crystal  symmetry  case  method  calculated band gap [eV]
BaMg2AuZn  I4mm  (100) surface, 6.7 Å film  HSE06  0.00